Formula, Space group, System, Theory, Volume [Å3/atom]
Cd1 Cu4 Li5, Cmmm, -, HISS, 15
Br2 Cl2 Cs2 In1 K1, P2/m, -, PET-OMAD-S (machine-learned potential), 38
Al1 N2 Sc1, R-3m, -, PBEsol, 10
Cd3ZnSe4, R3m, at 2 GPa, Stillinger-Weber (force field), 25
Au6 Nb2 Pb3 Ta1, Cmmm, -, r2SCAN, 20
Au3 Ba1 Si1, Pm-3m, -, AM05, 24
B3 aluminium phosphide, -, -, OFR2, 20
eta-manganese(II) nitride, I4/mmm, -, HSE06, 11
I1 Li6 O5 P1, F-43m, -, WC, 12
As1 Ga3 P2, P3m1, -, r2SCAN, 21
Cd2 Se3 Te1 Zn2, Pm, -, AM05, 27
In5P3AsSb, R3m, -, r2SCAN, 28
Al2 Ga3 Sc1, P-3m1, -, PBEsol, 17
Mg1 Se5 Zn4, I-4m2, -, PET-MAD-S 1.6 (machine-learned potential), 23
O1 Zr2, P-3m1, -, AM05, 16
C3 N6 Y2, C2/m, -, PET-MAD-S 1.6 (machine-learned potential), 13